LaAl$_{2}$Ge$_{2}$ (P$\bar{3}$m1) by DFT (PBEsol) → D(E) averaged from about 0.2 eV below to about 0.2 eV above E$_{F}$ 0.371 states/eV per atom, intraband plasma frequency ω$_{p}$ (isotropic average) 4.375 eV, ω$_{p}$ (basal plane) 5.154 eV, unscreened plasma frequency along c 2.074 eV, ρ × λ (directional average) 17.87 10⁻¹⁶ Ω m², basal-plane resistivity scaling figure of merit (ρ$_{0λ}$) 13.24 10⁻¹⁶ Ω m²